DFT results

rutile SnO2 (space group P42/mnm), Ga on Sn's site next to interstitial H, charge +1, spin 1/2, about C1 symmetry, nucleus: Sn with 6 O at 2.06 to 2.07 Å, 4.77 Å from the atom with the most spin by PBEsol on HSE06 geometries (remark: the isotropic part lacks core polarization) → ¹¹⁹Sn isotropic hyperfine parameter 27.1 MHz, anisotropic part (A∥ − a)/2 of the ¹¹⁹Sn hyperfine interaction -0.20 MHz